Formula	Symmetry	Case	Method	Remark	Result
Ge-substituted InSb (F-43m, 3.12% Ge occupancy on the In site, 4.5×10²⁰ cm⁻³)	-	periodic array of neutral dopants, at the undoped r2SCAN+rVV10 lattice, no spin-orbit coupling	HSE06 on r2SCAN geometries	this method missed its lab check	theoretical change in the band gap (undoped host with as many electrons in jellium) -0.012 eV
hydroxylated monoclinic ZrO2(-111), with 4.5 bridging OH per nm²	-	C atom (in C6H17HfN2O; bonded to 2 H, N and C; one of 2 alike) of the adsorbed product of the step O-Hf(NEtMe)3* + H2O → O-Hf(NEtMe)2(OH)* + HNEtMe (earlier: Hf(NEtMe)4 binds at O-H and loses NEtMe as HNEtMe), coverage 0.75 per nm²	r2SCAN on r2SCAN+rVV10 geometries	the product may have lower forms	Bader charge of C (ground state) 0.41 e; Bader charge of C (with the core hole, counting its charge) -0.71 e; adsorbate's gain of Bader electrons with the core hole (which overstates the charge transfer) 0.14; range of the initial-state C 1s shifts over the like atoms (highest less lowest) 0.10 eV
one Nb atom on free-standing monolayer 1H-MoS2 with Re in place of one Mo	-	-	r2SCAN+rVV10	not checked against measurements; assumes that the spin changes freely	barrier to pass through the sheet from where it lands 1.31 eV
amorphous oxide of In and Zn in the atomic ratio 1:2	-	Zn atom (with a share of the trapped electrons; neighbours O at 1.94, 1.95 and 2.00 Å; nearest metal In at 2.61 Å; 3.31 Å from the defect) at interstitial H (charge -1; as a hydroxyl; nearest metals In at 2.5 Å, In at 2.6 Å, In at 2.8 Å, In at 2.9 Å and In at 3.3 Å)	LAK ΔSCF on r2SCAN geometries	not checked against measurements; a learned potential made the glass; metals trap two of the electrons, and in HSE06 such forms are almost never as stable as charge +1; includes a lasting rearrangement of the glass; without the cell's charged background, about 0.2 eV higher per unit of positive charge	core-level Zn 2p binding-energy shift (relative to its element's mean in the defect-free film) -0.06 eV
initially bare amorphous HfO₂, with O replaced by 2 Cl at 0.8 per nm²	-	recoil ejection of Hf from the surface, kick along the outward normal to the Hf atom, which has 5 Hf-O and 1 Hf-Cl bonds to the surface and lies 1.50 Å below the highest atom, 1.19 nm² cell at 0 K, one trajectory after a recoil of 18.69 eV, the departing fragment being the kicked atoms with any ligands that hung on them, less any that have broken away	r2SCAN molecular dynamics	a learned potential made the glass	kinetic energy of the departing fragment along the normal (at 13.25 fs) 16.46 eV; kinetic energy of the departing fragment along the normal (at 24.26 fs) 13.97 eV; kinetic energy of the departing fragment along the normal (at 38.77 fs) 11.25 eV; kinetic energy of the departing fragment along the normal (at 52.04 fs) 9.72 eV; kinetic energy of the departing fragment along the normal (at 68.91 fs) 8.38 eV; kinetic energy of the departing fragment along the normal (at 86.86 fs) 4.61 eV
the gas-phase protolysis TiI4 + CH3CH2OH → Ti(CH3CH2O)I3 + HI	-	-	PBE0-D3(BJ)//ωB97X-D3(BJ)	the same calculation in ωB97M-V missed its lab check on activation energies	activation enthalpy at 298 K (from separated reactants, singlet path) 10.0 kJ/mol
amorphous oxide of Ga and Zn in the atomic ratio 1:2	-	O atom (bonded to 3 Ga; 3.54 Å from the defect) at interstitial H (charge +1; as a hydroxyl; nearest metals Zn at 2.5 Å, Ga at 2.5 Å, Zn at 2.6 Å, Zn at 2.9 Å and Zn at 3.1 Å)	HSE06 on r2SCAN geometries	such values missed their lab check; a learned potential made the glass	quadrupole coupling C_Q of ¹⁷O 5.94 MHz
cubic palladium	Fm3̄m	P at an interstitial site, most stable site, P next to 6 Pd, P taken from PH3 with release of H2	r²SCAN	not checked against measurements; run without spin, though r2SCAN would give the crystal moments	solution energy (without zero-point energy) -1.26 eV; solution energy (with zero-point energy) -1.42 eV
a single Ta adatom on Al(111) under 1.5% of biaxial tension	-	-	transition-state theory on r2SCAN+rVV10	not checked against measurements; the adatom is metastable, as it's lower once it enters or rearranges the surface; the prefactor is assumed, and may be tenfold off	rate per path of exchange with a surface atom (25 °C) 7.8e+08 s⁻¹; rate per path of exchange with a surface atom (100 °C) 3.8e+09 s⁻¹; rate per path of exchange with a surface atom (250 °C) 2.4e+10 s⁻¹; rate per path of exchange with a surface atom (400 °C) 6.5e+10 s⁻¹
CH₃CH₂OH* → CH₃CH₂O* + H* on Cp-precovered Mo(110) (2.3 Cp/nm²)	-	1.75 nm² cell	rev-vdW-DF2	-	O-H distance in the transition state (breaking bond) 1.17 Å; magnitude of the transition state's imaginary frequency (rigid slab) 962 cm-1; net Bader charge on the adsorbate in the transition state -0.37 e; zero-point correction to the forward barrier -0.16 eV
aqueous conversion of [Zr(H3SiO4)2(OH)3(H2O)]⁻ (distorted octahedral, singlet, ligand bound by 2 O, protonated at O ×6) to [Zr(H3SiO4)2(OH)3(H2O)]⁻ (octahedral, singlet, ligand bound by 2 O, protonated at O ×6)	-	ligand, in any protonation state: silicate	ωB97M-V/SMD//B3LYP-D4 with no outer waters	not checked against measurements	standard Gibbs energy change at 25 °C -7.5 kJ/mol
Si-N bond breaking by H2O (H₃PO₄-assisted, aqueous, Si3N4 cluster model SiF₃-NHSiH₃)	-	3 further explicit waters, etchant at 1 mol/L, associative path	LC-ωPBE-D3(BJ)/SMD//B3LYP-D4	this method missed its lab check	Gibbs energy of the first intermediate relative to the separated reactants (adduct, 25 °C) -5.1 kJ/mol
bare Cu(111) slab	-	surface Cu atom (bonded to 9 Cu, and to Cl of the adsorbate; 0.2 Å above the adsorbate-free surface's top heavy atom; one of 3 alike) beside intact adsorbed InCl3, coverage 1.14 per nm²	r2SCAN on r2SCAN+rVV10 geometries	at best metastable, as a reacted form is lower	Bader charge of Cu (ground state) 0.14 e; Bader charge of Cu (with the core hole, counting its charge) 0.64 e
the reaction IrF6* + Si* → IrF5* + SiF* on Ir(211) precovered with 3.7 Si per nm²	-	1.09 nm² cell	harmonic transition-state theory on r2SCAN+rVV10//rev-vdW-DF2	the same calculation in rev-vdW-DF2 missed its lab check on clean surfaces' barriers; it may split as it lands; only an estimate, as no saddle converged; may be too fast, as any rise to the separated fragments isn't counted	log10 of the forward rate constant in s⁻¹ (200 °C, per site at unit coverages) 4.9; log10 of the forward rate constant in s⁻¹ (300 °C, per site at unit coverages) 6.2; log10 of the forward rate constant in s⁻¹ (400 °C, per site at unit coverages) 7.2
P63mc phase of ZnO incorporating 2.6×10²¹ As atoms per cm³ in place of 6.25% of its Zn atoms	-	periodic array of neutral dopants, at the undoped r2SCAN lattice, site symmetry m, no spin-orbit coupling	LAK on r2SCAN geometries	the same calculation in HSE06 missed its lab check	rise of the absorption edge (undoped host with as many electrons in rigid bands) 1.965 eV; optical effective mass (undoped host with as many electrons in rigid bands) 0.579 m_e; unscreened plasma energy (undoped host with as many electrons in rigid bands) 2.51 eV
c-indium(III) oxide	-	Mg on the In site paired with Zr on the In site, charge 0, on the In site with 6 O at 2.18 Å and the In site with 6 O at 2.13 to 2.23 Å	r²SCAN	such values missed their lab check	initial-state O 1s binding-energy shift from the perfect crystal (one atom 3.1 Å from the defect's centre) 0.13 eV; initial-state O 1s binding-energy shift from the perfect crystal (mean over 2 atoms 3.5 Å from the defect's centre) -0.51 eV; initial-state O 1s binding-energy shift from the perfect crystal (one atom 3.7 Å from the defect's centre) 0.06 eV
amorphous Ga-Zn oxide (Ga:Zn = 1:1)	-	Zn atom (neighbours O at 1.95, 2.09, 2.14 and 2.46 Å; H at 1.67 Å; nearest metal Zn at 2.88 Å; 1.67 Å from the defect) at an O vacancy holding one H (charge +1; as H on metal; the missing O was bonded to 1 Ga and 2 Zn; nearest metals Zn at 1.7 Å, Zn at 2.0 Å, Ga at 2.9 Å, Ga at 3.0 Å and Ga at 3.4 Å)	HSE06 on r2SCAN geometries	such values missed their lab check; a learned potential made the glass	quadrupole coupling C_Q of ⁶⁷Zn 16.2 MHz; field-gradient asymmetry η 0.84
Pt(C₂H₅)F₅* + H* → PtF₅* + C₂H₆* on Pt(111)	-	-	rev-vdW-DF2	this method missed its lab check; only an estimate, as no saddle converged	activation barrier from the separately adsorbed reactants 1.79 eV
bare, unpassivated (101̄0) GaN	-	surface N atom (bonded to 3 Ga, and to W of the adsorbate; 0.1 Å above the adsorbate-free surface's top heavy atom) beside intact adsorbed WF6, coverage 1.01 per nm²	HSE06 ΔSCF on r2SCAN+rVV10 geometries	its lab check passed, but had no case like this; partly dissociated, with a bond stretched by over 18%	core-level N 1s binding energy (from the vacuum level of the adsorbate-free surface, calibrated to one measured line) 402.77 eV; core-level N 1s binding-energy shift (relative to the substrate's own line) 0.98 eV
bromellite (beryllia)	-	O vacancy paired with H at an interstitial site, charge -1, Cs symmetry, local vibrational mode: the 2nd highest of 3	RPBE at r2SCAN's lattice	-	harmonic wavenumber 1689 cm-1
amorphous oxide of In and Ga in the atomic ratio 1:1	-	O atom (bonded to 4 In; to 3 In without the defect; 3.82 Å from the defect) at interstitial H (charge +1; as a hydroxyl; nearest metals Ga at 2.3 Å, Ga at 2.5 Å, In at 2.7 Å, In at 2.8 Å and Ga at 3.3 Å)	LAK on r2SCAN geometries	such values missed their lab check; a learned potential made the glass; includes a lasting rearrangement of the glass; the sign means little, as η is near 1	quadrupole coupling C_Q of ¹⁷O 2.35 MHz
Si(111) with a full monolayer of OH groups in on-top sites	-	band of the umbrella of CH3 bonded to Si (3 modes per cell) at the reacting site after the step O-H* + SiMe3(NMe2) → O-SiMe3* + HNMe2, 1.2 nm² cell	r2SCAN+rVV10	an idealized termination; the product may have lower forms	harmonic wavenumber of the band's lowest mode 1260 cm-1; harmonic wavenumber of the band's highest mode 1270 cm-1; harmonic wavenumber (as seen by a field normal to the surface) 1270 cm-1; harmonic wavenumber (as seen by a field parallel to the surface) 1261 cm-1
gaseous SeCl(OMe)	-	name: chloro(methoxo)selenium	binary-encounter-Bethe (BEB) theory on Hartree-Fock orbitals with an ωB97M-V threshold	this method missed its lab check	peak total electron-impact ionization cross section 11.0 Å²
single Mn atom adsorbed on W(211)	-	-	transition-state theory on RPBE with PBEsol's prefactor	the same calculation in r2SCAN+rVV10 missed its lab check on barriers	rate per path of hopping in the easiest direction (25 °C) 820000 s⁻¹; rate per path of hopping in the easiest direction (100 °C) 1.8e+07 s⁻¹; rate per path of hopping in the easiest direction (250 °C) 5.8e+08 s⁻¹; rate per path of hopping in the easiest direction (400 °C) 4.1e+09 s⁻¹
wurtzite zinc(II) oxide	-	Al on the Zn site paired with Cu on the Zn site, charge 0, C1 symmetry, local vibrational mode: the 2nd highest of 7, mainly a stretch of O-Al	HSE06 at r2SCAN's lattice	its lab check passed, but had no case like this; the structure may be metastable in r2SCAN	harmonic wavenumber 688 cm-1
2H-MoS2 (P63/mmc) with Hf on 4.17% of the Mo sites (7.7×10²⁰ cm⁻³)	-	bulk layered crystal, periodic array of neutral dopants, at the undoped r2SCAN+rVV10 lattice, no spin-orbit coupling	r2SCAN on r2SCAN+rVV10 geometries	not checked against measurements	theoretical band gap of the undoped host 1.030 eV
bare (101̄0) facet of AlN	-	gain peak (mostly the antisymmetric N-C stretch of CH3 bonded to N) in the infrared difference spectrum (after less before, reacting groups only, field normal to the surface, 20 cm-1 line width) of the step Hf(NMe2)4 → Hf(NMe2)3* + NMe2*, 0.9 nm² cell	r2SCAN+rVV10	the product may have lower forms	harmonic wavenumber 1181 cm-1
cubic yttria	-	Bi on the Y site, on the Y site with 6 O neighbours at a mean 2.28 Å, net spin 1 μB at charge -1 and 0 μB at charge -2, in a metastable form at charge -1	HSE06	one charge is never the lowest (negative U); the host also self-traps holes; such barriers missed their lab check, and real ones can be far lower	Marcus capture barrier (hole capture at charge -2) 2.27 eV
(0001)-oriented β-Si₃N₄ covered by OH and NH species at respective areal densities of 6.0 and 6.0 per nm²	-	etch step (*N)2Si(OH)2 + H2O(g) + H2O(g) → (*N)Si(OH)3 + *NH + H2O(g) (H2O breaking the Si-N back bond, with a second H2O as the proton's relay; once the site has reacted with 1 H2O; the site also has a dative bond to *NH2), 1.50 nm² cell	rev-vdW-DF2//r2SCAN+rVV10	not checked against measurements; the surface is metastable, as it has a lower form	co-adsorption energy of both molecules before reaction (negative if bound) -1.21 eV
CH2CHNCH adsorbed on Al-terminated NiAl(100)	-	-	optB88-vdW//rev-vdW-DF2	the same calculation in rev-vdW-DF2 missed its lab check	formation energy (against CH4(g), NH3(g) and H2(g)) 2.35 eV
ferroelectric orthorhombic (Pca2_1) Hf₀.₅Zr₀.₅O₂(111) sandwiched between short-circuited Ir(111) electrodes	-	6 cation planes thick, ordered alloy, fcc Ir strained to fit the film, abrupt single-domain model, polarization counted from cubic fluorite, polarized from bottom to top, with one O vacancy just above cation plane 1 from the bottom (by its place in the cubic fluorite), on a site that is fourfold in the bulk, one per 45 Å², neutral cell, planes counted from the interface that the polarization points away from	r2SCAN+rVV10	not checked against measurements	out-of-plane polar cation-anion offset in cation plane 1 -0.17 Å; out-of-plane polar cation-anion offset in cation plane 2 0.19 Å; out-of-plane polar cation-anion offset in cation plane 3 0.18 Å; out-of-plane polar cation-anion offset in cation plane 4 0.19 Å; out-of-plane polar cation-anion offset in cation plane 5 0.18 Å; out-of-plane polar cation-anion offset in cation plane 6 0.25 Å
GeS₂ in the amorphous state	-	one HF molecule	PBE0-D3(BJ) on r2SCAN+rVV10 geometries	not checked against measurements; a learned potential made the glass	solution energy at the lowest site (from the free gas, negative if bound, median over 5 cells) -0.41 eV